DFT results

| Formula | Case | Functional | Remark | Result |
|---|---|---|---|---|
| gaseous HfF4(thf) | name: tetrafluoro(tetrahydrofuran)hafnium | ωB97X-D3(BJ) | - | distance from the Hf centre to the nearest ligand F atom 1.918 Å; maximum centre-to-ligand Hf–F distance 1.929 Å; Hf–O distance 2.284 Å; smallest F–Hf–F valence angle 99 degrees; ∠(F–Hf–F)_max 121 degrees; F-Hf-O bond angle (min.) 80 degrees |
| gaseous HfF4(NH3)⁻ | doublet, in loosely held pieces, anion of: amminetetrafluorohafnium | ωB97X-D3(BJ) | the ion is at best metastable | closest Hf-F distance 1.976 Å; Hf–N distance 4.108 Å |